Calculated properties

| crystal | case | theory | remark | In 1s binding energy shift in the initial-state approximation, relative to the In mean in the pristine film [eV] | defect-induced initial-state shift in the In 1s binding energy of the same atom [eV] |
|---|---|---|---|---|---|
| amorphous phase of In-Ga-Zn-O with 4:1:1 cation stoichiometry | In atom (bonded to 5 O; 2.81 Å from the defect) at interstitial H (charge +1; as a hydroxyl; nearest metals Ga at 2.7 Å, In at 2.7 Å, In at 2.8 Å, In at 2.9 Å and In at 3.0 Å) | DFT (r2SCAN) | not checked against measurements; a learned potential made the glass; includes a lasting rearrangement of the glass; without the cell's charged background, about 0.2 eV higher per unit of positive charge; with the core hole its sign may differ | 0.21 | -0.22 |
| amorphous phase of In-Ga-Zn-O with 5:1:6 cation stoichiometry | In atom (bonded to 6 O; 2.97 Å from the defect) at interstitial H (charge +1; as a hydroxyl; nearest metals Zn at 2.4 Å, In at 2.5 Å, In at 2.6 Å, In at 2.7 Å and In at 3.0 Å) | DFT (r2SCAN) | not checked against measurements; a learned potential made the glass; the structure isn't a minimum in HSE06; without the cell's charged background, about 0.2 eV higher per unit of positive charge; with the core hole its sign may differ | 0.13 | 0.27 |
| amorphous indium-gallium oxide (2:1 In:Ga) | In atom (bonded to 6 O; 2.63 Å from the defect) at interstitial H (charge -1; as a hydroxyl; nearest metals In at 2.6 Å, In at 2.6 Å, In at 2.8 Å, In at 2.9 Å and In at 3.3 Å) | DFT (r2SCAN) | not checked against measurements; a learned potential made the glass; metals trap two of the electrons, and in HSE06 such forms are almost never as stable as charge +1; without the cell's charged background, about 0.2 eV higher per unit of positive charge; with the core hole its sign may differ | 0.17 | 0.20 |
| amorphous phase of In-Ga-Zn-O with 10:1:1 cation stoichiometry | In atom (bonded to 6 O; 3.92 Å from the defect) at interstitial H (charge -1; as H on metal; nearest metals In at 1.8 Å, Zn at 2.7 Å, In at 2.9 Å, In at 3.3 Å and Ga at 3.3 Å) | DFT (r2SCAN) | not checked against measurements; a learned potential made the glass; the structure isn't a minimum in HSE06; usually not the lowest form at this charge; without the cell's charged background, about 0.2 eV higher per unit of positive charge; with the core hole its sign may differ | -0.38 | -0.16 |
| a-InGaZnO<sub>4</sub> (cooling rate 270 K/ps) | In atom (bonded to 5 O and 1 H; to 6 O without the defect; 1.93 Å from the defect) at an O vacancy with one H 3.0 Å away (charge -1; as H on metal; the missing O was bonded to 1 In, 1 Ga and 1 Zn; the metals nearest to the vacant site are Zn at 1.6 Å, In at 2.0 Å, Ga at 2.5 Å, Zn at 3.1 Å and Zn at 3.5 Å) | DFT (r2SCAN) | not checked against measurements; a learned potential made the glass; it may ionize in a larger cell; metals trap two of the electrons, and in HSE06 such forms are almost never as stable as charge +1; includes a lasting rearrangement of the glass; without the cell's charged background, about 0.2 eV higher per unit of positive charge; with the core hole its sign may differ | 0.22 | 0.58 |
| amorphous indium-zinc oxide (2:1 In:Zn) | In atom (bonded to 6 O; to 5 O without the defect; 3.61 Å from the defect) at an O vacancy (charge 0; the missing O was bonded to 3 In and 1 Zn; nearest metals In at 1.2 Å, In at 2.2 Å, In at 2.4 Å, Zn at 2.6 Å and In at 3.6 Å) | DFT (r2SCAN) | not checked against measurements; a learned potential made the glass; it may ionize in a larger cell; with the core hole its sign may differ | 0.03 | 0.01 |
| amorphous phase of In-Ga-Zn-O with 2:3:1 cation stoichiometry | In atom (bonded to 5 O; to 6 O without the defect; 3.97 Å from the defect) at an O vacancy holding two H (charge 0; as two H on metals; the missing O was bonded to 1 In, 2 Ga and 1 Zn; nearest metals Ga at 2.0 Å, Ga at 2.2 Å, In at 2.3 Å, Zn at 2.8 Å and Ga at 3.4 Å) | DFT (r2SCAN) | not checked against measurements; a learned potential made the glass; with the core hole its sign may differ | 0.39 | 0.37 |